{"compound": "sapphire (Al2O3)", "system": "Si–O complex (Si_Al–O_i), charge -3, C1 symmetry", "method": "RPBE at r2SCAN's lattice", "remark": "may depend on the cell's size and k-points", "average Si–O bond length over 3 bonds to the defect Si [Å]": 1.771, "minimum O-Al bond distance at the defect site [Å]": 1.771}